First-principles data

Within r²SCAN, La2Au4AgGe3 (space group #115) is found to have a lattice parameter a of 4.447 Å and a c-axis lattice parameter of 10.78 Å.
A neutral missing Te atom (VTe) in CsLaTe2 (space group #166) (28 atoms/cell) was studied in r²SCAN, where its mean outward NN displacement Δr around the defect equals 0.146 Å and its max. displacement of host atoms equals 0.146 Å.
The (10-10) facet of SrRh2 (space group #194) (4.7 Å slab) was studied in r²SCAN, where its surface energy equals 1.1 J/m².
The (11-20) surface of AgAl6 (space group R-3m) (4.3 Å film) was studied in PET-MAD-S 1.6 (machine-learned potential), where its surface energy equals 1.1 J/m².
Within HSE06, the (10-10) surface of Pb2SnS2Te (space group P-3m1) (14.8 Å film) is found to have a valence band maximum below the vacuum level of 5.3 eV.
Within r2SCAN+SOC, the (001) facet of IrPTe (space group #61) (6.1 Å slab) is found to have a computed energy gap of 0.9 eV.
In-site Hg (HgIn) (16-fold site) in In6Al7 (space group #166) (substitution level 1/24) was studied in r2SCAN+SOC (remark: doubtful), where its energy of substitution equals 0.1 eV.
Within HSE06, the (100) surface of Rh3BSn (space group I4/mcm) (11.4 Å film) is found to have a density of states within about 0.2 eV of the Fermi energy of 0.218 states/eV per atom.